## β-Si3N4 (P63/m), vanadium (V, which isn't a vacancy) on Si's site, in its lowest form at each charge
DD-r2SCAN results
remark: not checked against measurements
ε(0/-1) − E$_{v}$: 3.05 eV
dε(0/-1)/dP, referenced to the VBM: 18 meV/GPa
shift per unit pressure of the (0/-1) trap depth measured from the conduction band edge, E$_{C}$ − E$_{T}$: -4 meV/GPa

## non-crystalline In-Ga oxide of metal composition In:Ga = 2:1, O atom (bonded to 2 In and 1 Ga; to 3 In without the defect; 2.41 Å from the defect) at an O vacancy holding two H (charge 0; as two H on metals; the missing O was bonded to 4 In; nearest metals In at 2.1 Å, In at 2.2 Å, In at 2.6 Å, In at 2.6 Å and In at 3.5 Å)
LAK on r2SCAN geometries results
remark: such values missed their lab check; a learned potential made the glass
¹⁷O C_Q: 6.18 MHz

## the gas-phase reaction Mo(CH2CHCH2)4 → Mo(CH2CHCH2)2(CH2CHCH) + CH3CHCH2
transition-state theory on ωB97M-V//PBE0-D3(BJ) with Lindemann falloff results
remark: this method missed its lab check on main-group rates
log10 of the first-order rate constant in s⁻¹ at 300 °C under 100 Pa of N$_{2}$: -7.3

## bare W(110), reaction [Cl]* + Hf(NMe2)4 → NMe2* + [Cl]Hf(NMe2)3 (Hf(NMe2)4 = tetrakis(dimethylamido)hafnium) at a full inhibitor layer of chlorotrimethylsilane (bound by SiMe3Cl → SiC3H9* + Cl*; 2.0 per nm²), 1.48 nm² cell, gas at 10 Pa
transition-state theory on r2SCAN+rVV10 results
remark: not checked against measurements; from a constrained structure, not a true saddle; with estimated vibrations
log10 of the prefactor of the reaction from the adsorbed state in s⁻¹ at 250 °C: 8.5
log10 of the rate constant from the adsorbed state in s⁻¹ at 250 °C: -2.5